Computed values

formula  symmetry  theory  result  experimental value
Ba₂CN₄  P2/c  r2SCANh  energy of formation -0.8 eV/atom  -
LiO₄RhSn  Imma  HSE  calculated least direct gap 3.40 eV  -
Au₂BiInSc₂  I4̄2d  GGA-PBE  net moment 0.0 μB/atom  -
I₄PtTl₂  P4/mmm  r²SCAN  energy of formation -0.5 eV/atom  -
ZrVAs  Pnma  GGA-PBE  net moment 0.0 μB/atom  -
Ag2PSe3  P-1  r2SCAN+D4  density 5.75 g/cm³; energy above competing phases 37 meV/atom  -
Cl₃N  Cmc2₁  HSE06+D3  calculated least direct gap 3.30 eV; density 2.01 g/cm³  Cl3N (Pnma): density 2.05 g/cm³ (single crystal, measured density)
ellisite (Tl3AsS3)  R3m  r2SCAN+rVV10  energy of formation -0.3 eV/atom  -